Task: estimate the HSE06 result for MnCuBaSe3(1 1 0) surface (#63) (slab thickness = 3.8 Å).
Answer: ionization potential (IP) 4.93 eV

Q: What does LDA give for ordered AlP0.2As0.2Sb0.6(11-20) surface (#160) (slab thickness = 4.2 Å)?
A: The ionization potential (IP) is 5.47 eV.

Task: estimate the r²SCAN result for a (11-20) film of Rb2K2BeAs2 (about 8 Å thick (on the ordered crystal's own axes)).
Answer: ionization potential (IP) 2.74 eV

Task: estimate the HSE06 result for ordered Ga0.5Al0.5P0.75As0.25(11-20) surface (#156) (slab thickness = 5.8 Å).
Answer: ionization potential (IP) 6.09 eV

Task: estimate the WC result for AgCs3F4(1 0 0) surface (#71) (slab thickness = 6.0 Å).
Answer: ionization potential (IP) 2.62 eV

Task: estimate the r2SCAN+rVV10 result for a sheet of 4H-PbI2 (P63mc) (4 layers).
Answer: ionization potential (IP) 6.49 eV

Q: What does HSE06 give for the (010) surface of NaAuSe2 (P21/c) (4.2 Å film)?
A: The ionization potential (IP) is 5.34 eV.

Task: estimate the r²SCAN result for the (010) surface of Ca2CdAs2 (Cmc21) (16.2 Å film).
Answer: ionization potential (IP) 3.41 eV

Q: What does r2SCAN+SOC give for VGeSb(1 0 0) surface (#129) (slab thickness = 3.6 Å)?
A: The ionization potential (IP) is 4.50 eV.

Q: What does r2SCAN+SOC give for HgGeSb2(1 1 0) surface (#122) (slab thickness = 4.5 Å)?
A: The ionization potential (IP) is 4.95 eV.

Q: What does r²SCAN give for the (100) surface of Ga2AsSb (P21) (3.8 Å film)?
A: The ionization potential (IP) is 4.65 eV.

Q: What does LDA give for an isolated sheet of Zr3S2Se4 (#12) (2 layers thick)?
A: The ionization potential (IP) is 5.95 eV.

Q: What does LDA give for ordered In0.5Ga0.5S(0 1 0) surface (#11) (slab thickness = 11.0 Å)?
A: The ionization potential (IP) is 5.02 eV.

Q: What does rVV10 give for an isolated sheet of silver tetrachloroaurate (#15) (2 layers thick)?
A: The ionization potential (IP) is 6.88 eV.

Q: What does sX-LDA give for aluminum(III) oxide(10-10) surface (#194) (slab thickness = 7.8 Å)?
A: The ionization potential (IP) is 7.64 eV.

Q: What does HSE06 give for the (010) surface of BaPbHgO2Br2 (Cm) (4.1 Å film)?
A: The ionization potential (IP) is 6.60 eV.